Calculated properties

crystal, space group, case, method, remark, result
amorphous gallium-zinc oxide (5:1 Ga:Zn), -, "Ga atom (bonded to 5 O; 4.00 Å from the defect) at interstitial H (charge +1; as a hydroxyl; nearest metals Ga at 2.4 Å, Ga at 2.4 Å, Ga at 2.8 Å, Ga at 3.0 Å and Ga at 3.1 Å)", LAK on r2SCAN geometries, such values missed their lab check; a learned potential made the glass, ⁷¹Ga quadrupole coupling C_Q (eQV_zz/h) 5.9 MHz
"Ca-doped layered hexagonal ZnO (25% of cation sites, layers held flat)", -, "epitaxial constraint: wurtzite-phase (0001), biaxial strain -3%, single quasirandom configuration, Zn36Ca12O48", r2SCAN+rVV10, -, "V per cation 25.23 Å3; c/a lattice parameter ratio 1.667; in-plane film stress, averaged over the two in-plane directions (tensile > 0) -11.5 GPa"
theta-Al2O3, -, "Si dopant on an Al site, at the Al site with 4 O neighbors (average distance 1.77 Å), spin moment 0 μB in the +1 charge state and 1 μB in the 0 charge state", DD-r2SCAN, one charge is never the lowest (negative U); such values missed their lab check, "E(q = +1, R_eq of q = 0) − E(q = +1, R_eq of q = +1) 2.84 eV; HR factor, q = +1, starting at the q = 0 geometry 44; effective vibrational energy ħΩ of the charge +1 state along the +1/0 configuration coordinate 61 meV; effective vibrational energy ħΩ of the charge 0 state along the +1/0 configuration coordinate 66 meV; 0 K emission peak width (FWHM) for capture of a VBM hole by the 0 charge state 1.02 eV"
the reaction Ru(acac)3* + O* → Ru(CH3C(O)CHC(CH2)O)(acac)2* + OH* on Ru(10-15) precovered with 5.9 O per nm², -, "1.69 nm² cell, acac: acetylacetonate", harmonic transition-state theory on r2SCAN+rVV10//rev-vdW-DF2, "the same calculation in rev-vdW-DF2 missed its lab check on clean surfaces' barriers; the layer rearranges into a higher form than its reference, and a lower one may exist; the search may have missed a lower arrangement of the layer; may be too fast, as any rise to the separated fragments isn't counted", "200 °C forward rate constant per site at unit coverages, log10(k/s⁻¹) 2.4; 300 °C forward rate constant per site at unit coverages, log10(k/s⁻¹) 4.2; 400 °C forward rate constant per site at unit coverages, log10(k/s⁻¹) 5.4"
amorphous indium gallium oxide (2:1 In:Ga) with one O replaced by F, -, site average, HISS + transition-state theory with r2SCAN prefactors, a learned potential made the glass; not checked against measurements; a lower hop is often missed; one hop doesn't show how mobile it is, "log10 Γ for the lowest-barrier hop of F to another site, Γ in s⁻¹, q = +1, 100 °C -6.4; log10 Γ for the lowest-barrier hop of F to another site, Γ in s⁻¹, q = +1, 250 °C -0.7; log10 Γ for the lowest-barrier hop of F to another site, Γ in s⁻¹, q = +1, 400 °C 2.4"
Si-I, -, "substitutional Be atom, charge -1, spin 1/2, about Cs symmetry, nucleus: Si with 4 Si at 2.36 to 2.37 Å, 5.8 Å from the atom with the most spin", PBEsol on HSE06 geometries, probably depends on the cell's size; the isotropic part lacks core polarization, ²⁹Si Fermi contact term -6.38 MHz; ²⁹Si anisotropic hyperfine parameter b (with A∥ = a + 2b) -3.31 MHz
clean W(110) surface, -, "surface W atom (bonded to 10 W, and to 2 C of the adsorbate; 0.1 Å below the adsorbate-free surface's top heavy atom) beside intact adsorbed hexafluorobutadiene, adsorbed at an areal density of 0.88/nm²", r2SCAN ΔSCF on r2SCAN+rVV10 geometries, "its lab check passed, but had no case like this; at best metastable, as a reacted form is lower", "W 4f7/2 binding energy (referenced to the Fermi level, calibrated to one measured line) 30.74 eV; binding energy offset of the tungsten 4f7/2 photoemission peak from the substrate's own peak -0.65 eV; initial-state component of the W 4f7/2 binding energy shift with respect to the substrate line -0.59 eV; screening component of the substrate-referenced tungsten 4f7/2 binding-energy shift -0.06 eV"
"TiO2:Sc (rutile, 2 Sc_Ti + 1 V_O in 8 f.u.)", -, "lowest arrangement found, (110) film clamped to the lattice of RuO2, space group Imm2, the ideal rutile cell's axes a ≤ b", LDA, not checked against measurements; for one orientation of the dopants; the film keeps a shear from its dopants' order; undoped rutile TiO2 comes out much too soft; includes local shifts around the defects, P_ionic from formal oxidation states 11.1 μC/cm²
RuAl, Pm-3m, "randomly placed Si atoms on Al sites, 11.8 per 100 lattice sites, or 24% of the Al sites", PBEsol, -, minimum interatomic distance r_min for Si-Si pairs 2.97 Å; shortest Si–Al distance 2.90 Å; shortest Si–Ru distance 2.45 Å; minimum interatomic distance r_min for Al-Al pairs 2.88 Å; shortest Al–Ru distance 2.51 Å; minimum interatomic distance r_min for Ru-Ru pairs 2.79 Å
t-phase ZrO2 (space group P42/nmc) with 12.5 cation% Al and 6.25 cation% W, -, "zero stress, one Zr26Al4W2O64 special quasirandom structure (SQS)", r2SCAN+rVV10, "the tetragonal cell is distorted, and is tetragonal only on average", average bond length l_av of Zr 2.136 Å
IrSi, "Pnma, No. 62", "vacancy-mediated migration of La, Si-site species + V_Si pair, cell setting with b < a < c", PBEsol on r2SCAN geometries, the same calculation in r2SCAN missed its lab check; may not be converged with the cell's size; an upper bound, Q at fixed vacancy concentration -0.29 eV
"aqueous conversion of [La(NH2OH)(OH)(H2O)6]²⁺ (square antiprismatic, singlet, ligand bound by 1 amine N, protonated at O on N) to [La(NH2O)(H2O)7]²⁺ (capped square antiprismatic, singlet, ligand bound by 1 O on N and 1 amine N)", -, "balanced by liquid water; ligand, in any protonation state: hydroxylamine", r2SCAN-D4/SMD//B3LYP-D4 with no outer waters, not checked against measurements, Gibbs energy change under standard-state conditions at 25 °C -6.0 kJ mol⁻¹
amorphous In2O3, -, "O atom (bonded to 4 In; 2.74 Å from the defect) at an O vacancy (charge 0; the missing O was bonded to 4 In; nearest metals In at 1.9 Å, In at 2.1 Å, In at 2.3 Å, In at 2.8 Å and In at 3.9 Å)", r2SCAN, such values missed their lab check; a learned potential made the glass; the structure isn't a minimum in HSE06; it may ionize in a larger cell, ¹⁷O quadrupole coupling constant (C_Q) 2.40 MHz; EFG asymmetry parameter η 0.28
the reaction Al(N(CH3)2)(Cp)* → Al(N(CH3)2)* + (Cp)* on Al/Cu-terminated η2-CuAl(001) (axes b < c < a), -, -, RPBE//rev-vdW-DF2, -, "forward barrier E_a,fwd, referenced to the adsorbed reactant 0.58 eV"
bare m-HfO2(-111) surface with HF added (1.5 per nm²), -, "recoil ejection of F from the surface, F atom 0.07 Å below the topmost atom, with 1 F-Hf bond to the surface, recoil along the outward surface normal, 1.31 nm² cell, 0 K", r2SCAN molecular dynamics, "not checked against measurements; it probably comes clear as an ion, and the cost of making it neutral is counted; from the kinematics of one elastic head-on hit from behind, so not a sputtering threshold", minimum He ion energy needed to transfer the threshold recoil energy 13.6 eV; minimum Ne ion energy needed to transfer the threshold recoil energy 7.83 eV; minimum Ar ion energy needed to transfer the threshold recoil energy 8.96 eV; minimum Kr ion energy needed to transfer the threshold recoil energy 13.0 eV; minimum Xe ion energy needed to transfer the threshold recoil energy 17.7 eV; knock-on threshold (incident electron energy) 63.8 keV
amorphous Ga-Zn oxide (Ga:Zn = 1:2), -, "O atom (bonded to 2 Ga and 1 Zn; 2.89 Å from the defect) at interstitial H (charge -1; as a hydroxyl; nearest metals Ga at 2.4 Å, Zn at 2.5 Å, Zn at 2.5 Å, Zn at 2.7 Å and Zn at 2.7 Å)", HSE06 on r2SCAN geometries, "such values missed their lab check; a learned potential made the glass; metals trap two of the electrons, and in HSE06 such forms are almost never as stable as charge +1; includes a lasting rearrangement of the glass", ¹⁷O quadrupole coupling constant (C_Q) 2.66 MHz